the amorphous SiO2/largely crystalline HfO2 stack with an Ga–V oxide layer, 50% Ga and 50% V was studied in r2SCAN with HSE06's opening (remark: a learned potential made the glass), where its computed slab gap equals 3.212 eV. Within r2SCAN+rVV10 with HSE06 band edges, a Co (0001) coating on Sr-terminated SrHfO3 (010) is found to have an electron barrier of 2.18 eV. Within r2SCAN+rVV10, Cu (100) [Fm-3m] grown on ZrSi (010) [Cmcm] is found to have a work of separation of 2.97 J/m², a shortest distance across of 2.24 Å and a contact potential of 0.07 eV. Within r2SCAN+rVV10, Cu(001) on Ti-ended Ti2SnC(0001) (211 MAX structure) is found to have a work of separation of 4.12 J/m², a work of adhesion (at most twice the metal's surface energy) of 4.04 J/m², a contact angle of 0 degrees and a spacing of 2.25 Å. chlorine at an interfacial interstitial position in the NiSi(212)/Si(001) contact (incorporated dose: 1.69x10^14 at/cm2) was studied in HSE06 (remark: another sort of site lies lower; an idealized interface; the same calculation in r2SCAN failed its lab check), where its electron barrier equals 0.50 eV and its hole barrier equals 0.65 eV. crystalline Nb3TaN4 on a-ZrO2, interfacial oxygen 4.5 nm⁻² was studied in r2SCAN with HSE06 band edges (remark: a learned potential made the glass; doubtful), where its hole barrier equals 3.393 eV. Within r2SCAN+rVV10 with HSE06 band edges, a film of TiRe (110) [Pm-3m] on AgInSe2 (110) [I-42d] (remark: this method failed a lab check: a barrier's change between two metals on one substrate) is found to have an electron barrier of -0.40 eV and a hole barrier of 1.28 eV. a Mo (110) coating on β-gallia-structured Al2O3 (100) was studied in r2SCAN+rVV10, where its spacing equals 2.40 Å. Within r2SCAN+rVV10, Sn(100) on CaO(001) (rock salt structure) (remark: this method failed a lab check: a work of adhesion's change between two substrates) is found to have a work of separation of 0.64 J/m², a work of adhesion (at most twice the metal's surface energy) of 0.64 J/m² and a contact angle of 85 degrees. Within r2SCAN+rVV10, PtGe (101) [Pnma] grown on Ge2Sb2Te5 (0001) [P-3m1] is found to have a shortest distance across of 2.67 Å and an interface dipole of 0.55 eV. RbNdSe2 (10-14) [R-3m] grown on CuGaTe2 (110) [I-42d] was studied in r2SCAN+rVV10, where its work of separation equals 0.47 J/m², its shortest distance across equals 2.30 Å and its interface dipole equals -1.21 eV. Within r2SCAN+rVV10 with HSE06 band edges, the ZrO2 (100) [Pca21]/CaZnF4 (001) [I41/a] interface is found to have a valence offset (film less substrate) of 1.73 eV and a conduction offset (film less substrate) of -0.59 eV. Within r2SCAN+rVV10, VP (10-10) [P63/mmc] grown on MoTe2 (0001) [P63/mmc] is found to have a shortest distance across of 3.20 Å and an interface dipole of 0.34 eV. Within HSE06+SOC, GaAs0.875P0.125/Al0.5Ga0.5As0.75P0.25 on GaAs(001) is found to have an electron barrier from the first layer into the second of 0.160 eV, a hole barrier from the first layer into the second of 0.339 eV, a computed first layer's gap of 1.401 eV and a computed second layer's gap of 1.899 eV. MnIr (112) [P4/mmm] grown on ZnS (110) [F-43m] was studied in r2SCAN+rVV10, where its shortest distance across equals 2.24 Å and its interface dipole equals -0.71 eV. a film of Pr (0001) [P63/mmc] on Si2N2O (010) [Cmc21] was studied in r2SCAN+rVV10 with HSE06 band edges (remark: this method failed a lab check: a barrier's change between two metals on one substrate; 4f levels left out), where its electron barrier equals 3.00 eV and its hole barrier equals 3.65 eV. a film of LaIr5 on AlGaN2 (000-1) was studied in r2SCAN with HSE06 band edges (remark: this method failed its lab check), where its electron barrier equals 2.17 eV and its hole barrier equals 2.01 eV. single-layer BiOI supported on Pt (110) was studied in r2SCAN+rVV10, where its unrelaxed work of separation equals 0.903 J/m², its spacing equals 2.495 Å, its work function of the contact equals 5.507 eV and its change of vacuum level on adding the sheet equals -1.086 eV. ErSb (100) [Fm-3m] grown on CoSn2 (101) [I4/mcm] was studied in r2SCAN+rVV10, where its work of separation equals 0.91 J/m², its shortest distance across equals 2.65 Å and its contact potential equals -0.25 eV. BaF2 (111) [Fm-3m] grown on Nb (110) [Im-3m] was studied in r2SCAN+rVV10 (remark: an idealized interface; this method failed its lab check), where its inverse interface capacitance with relaxed ions equals -1.4 m²/F and its added equivalent oxide thickness with relaxed ions equals -0.5 Å. Within r2SCAN with HSE06 band edges, a film of Na on 6H-SiC (000-1) (remark: this method failed its lab check) is found to have an electron barrier of 2.64 eV and a hole barrier of 0.26 eV. the interface of TiSi(101) on Si(001) was studied in HSE06 (remark: an idealized interface; the same calculation in r2SCAN failed its lab check), where its electron barrier equals 0.60 eV and its hole barrier equals 0.56 eV. Within HSE06, an interfacial Mg impurity occupying the Al, Ga or In site in the In0.5Al0.5P-on-In0.5Ga0.5P(001) heterostructure (incorporated dose: 1.55x10^14 at/cm2) is found to have an energy relative to the main interface site (in place of Ga, in the interior of In0.5Ga0.5P) of -0.03 eV, an energy relative to the main interface site (in place of Ga, in the fourth atomic layer of In0.5Ga0.5P) of 0.00 eV, an energy relative to the main interface site (in place of Ga, in the second atomic layer of In0.5Ga0.5P) of 0.01 eV and an energy relative to the main interface site (in place of Al, in the interior of In0.5Al0.5P) of 0.11 eV. crystalline Zr3WN4 on amorphous HfO2 with 7 O/nm² between them was studied in r2SCAN with HSE06 band edges (remark: a learned potential made the glass; doubtful), where its hole barrier equals 3.397 eV. the ZnTe (110) [F-43m]/InP (110) [F-43m] interface was studied in r2SCAN+rVV10 with HSE06 band edges, where its valence offset (film less substrate) equals 0.29 eV. the Br impurity in Au at T = 600 K was studied in r2SCAN, where its free energy of segregation to grain boundaries equals -0.566 eV, its segregation energy at the deepest site equals -0.760 eV and its volume added per dissolved atom equals 8.765 Å³. MnBi (10-10) [P63/mmc] grown on WN (10-10) [P-6m2] was studied in r2SCAN+rVV10, where its work of separation equals 0.48 J/m², its shortest distance across equals 3.11 Å and its contact potential equals -0.69 eV. In in place of Ge at the interface of NiGe(212) on Ge(001) (1.55×10¹⁴ per cm²) was studied in HSE06 (remark: the contact is strongly strained; an idealized interface; the same calculation in r2SCAN failed its lab check), where its segregation energy (from the interior of Ge) equals -1.07 eV, its segregation energy (from the interior of NiGe) equals -0.47 eV and its partition energy (inside NiGe less inside Ge) equals -0.61 eV. a Ru (0001) coating on 4H-structured SiC (10−10) was studied in r2SCAN+rVV10 (remark: this method failed its lab check), where its work of separation equals 3.58 J/m², its work of adhesion (at most twice the metal's surface energy) equals 3.58 J/m² and its contact angle equals 84 degrees. Within r2SCAN+rVV10, ZrSiO4 (110) [I41/amd] grown on TaN (100) [Fm-3m] (remark: an idealized interface; this method failed its lab check) is found to have an inverse interface capacitance with frozen ions of -3.0 m²/F and an added equivalent oxide thickness with frozen ions of -1.0 Å. Within a dielectric-dependent hybrid+SOC, the SrSnO3/KTa0.25Nb0.75O3 interface on a (001) KTa0.25Nb0.75O3 substrate (remark: this method failed a lab check: barrier for electrons) is found to have an electron barrier from the first layer into the second of -0.869 eV. Within a dielectric-dependent hybrid+SOC, the β-Al0.75Ga1.25O3/β-Ga2O3 interface on a (−201) β-Al0.5Ga1.5O3 substrate (remark: this method failed a lab check: barrier for holes) is found to have a hole barrier from the first layer into the second of -0.131 eV.